crystal	case	functional	remark	result
otherwise hydrogen-covered germanium (110) face	band of the rock of SiH3 bonded to Ge (2 modes per cell) at the reacting site before the step SiH3* → SiH* + H2(g) (at two bonded surface atoms (Ge-SiH3 and Ge-H)), cell area 1.4 nm²	rev-vdW-DF2	not checked against measurements	IR intensity per cell with the field normal to the surface 1.6 km/mol
α-cristobalite SiO2(101) with 4.9 single silanols per nm²	band of the bend of OH bonded to Si (mixed with the motion of the slab's own bonds; Si-O stretch of OH bonded to Si; 8 modes per cell), 1.6 nm² cell	HSE06-D3(BJ)	not checked against measurements	IR intensity per cell with the field normal to the surface 790 km/mol
hydroxylated monoclinic HfO2(-111) with terminal and bridging OH densities of 2.3 and 2.3 nm⁻² respectively	band of the umbrella of CH3 bonded to C (one mode per cell) at the reacting site after the step OH* + EtSH → SEt* + H2O, cell area 1.3 nm²	r2SCAN+rVV10	not checked against measurements; the product may have lower forms	IR intensity per cell with the field normal to the surface 0.1 km/mol
Si0.5Ge0.5(100)-(2×1):H (one H bonded to each dimer atom)	band of the Ge-H stretch of GeH bonded to Ge and two Si (one mode per cell) at the reacting site after the step Si-H* + HfCl4 → Si-HfCl3* + HCl, cell area 1.2 nm²	GGA-PBEsol	not checked against measurements; one random arrangement of the alloy; the product may have lower forms	IR intensity per cell with the field normal to the surface 10 km/mol
β-Si3N4(0001) with 6.0 NH2 and 6.0 NH per nm²	band of the symmetric C-H stretch of CH3 bonded to Si (one mode per cell) at the reacting site after the step N-H* + SiMe2(NMe2)2 → N-SiMe(NMe2)2* + CH4, 1.5 nm² cell	GGA-PBEsol	not checked against measurements; the product may have lower forms; rough, from few k-points	total in-plane IR intensity per cell (both components added) 7.8 km/mol
hydroxylated α-Al2O3(0001), with 15.3 bridging OH per nm²	band of the bend of OH bonded to two Al (the 3rd highest in wavenumber of 4 such; 2 modes per cell) at the reacting site after the step O-H* + MoOCl4 → O-MoOCl3* + HCl, 1.4 nm² cell	GGA-PBEsol	not checked against measurements; the product may have lower forms; less sure, as it couples to atoms that were held	IR intensity per cell with the field normal to the surface 44 km/mol
H-terminated Si(100)-(2×1) (one H per dimer atom)	band of the bend of CH bonded to two C and Hf (the 5th highest in wavenumber of 6 such; 2 modes per cell) at the reacting site after the step Si-H* + HfCp(NMe2)3 → Si-Hf(C5H5)(NMe2)2* + HNMe2, cell area 1.2 nm²	rev-vdW-DF2	not checked against measurements; the product may have lower forms	IR intensity per cell with the field normal to the surface 0.3 km/mol
(0001)-oriented SiC (4H polytype) with one hydrogen atom bonded to each uppermost silicon atom	band of the Hf-Cl stretch of Cl bonded to Hf (mixed with the motion of the slab's own bonds; 2 modes per cell) at the reacting site after the step Si-H* + HfCl4 → Si-HfCl3* + HCl, cell area 1.0 nm²	r2SCAN+rVV10	not checked against measurements; the product may have lower forms; less sure, as it couples to atoms that were held	IR intensity per cell with the field normal to the surface 18 km/mol
bare AlN(10-10)	band of the umbrella of CH3 bonded to N (mixed with the antisymmetric deformation of CH3 bonded to N; the lower in wavenumber of 2 such; one mode per cell) at the reacting site after the step SiMe3(NMe2) → SiMe3* + NMe2*, 0.9 nm² cell	rev-vdW-DF2	not checked against measurements; the product may have lower forms	IR intensity per cell with the field normal to the surface 0.4 km/mol
clean Si0.75Ge0.25(001)-2×1	band of the antisymmetric deformation of GeH3 bonded to Si (2 modes per cell) at the reacting site after the step GeH4(g) → GeH3* + H* (at the two atoms of one dimer (bare Si and bare Si)), 2.4 nm² cell	GGA-PBEsol	not checked against measurements; the product may have lower forms	IR intensity per cell with the field normal to the surface 1.5 km/mol
GaN(0001) with 0.75 ML NH2 and 0.25 ML NH3 on the top-layer Ga atoms	band of the torsion of NH2 bonded to Ga (the 3rd highest in wavenumber of 4 such; 3 modes per cell), cell area 1.0 nm²	r2SCAN+rVV10	not checked against measurements; the slab has an unscreened polarization field	IR intensity per cell with the field normal to the surface 1.2 km/mol
hydroxylated MgO(111), with 13.1 bridging OH per nm²	band of the bend of OH bonded to three Mg (6 modes per cell) at the reacting site after the step O-H* + MoO2Cl2 → O-MoO2Cl* + HCl, cell area 0.9 nm²	r2SCAN+rVV10	not checked against measurements; the product may have lower forms; less sure, as it couples to atoms that were held	IR intensity per cell with the field normal to the surface 4.1 km/mol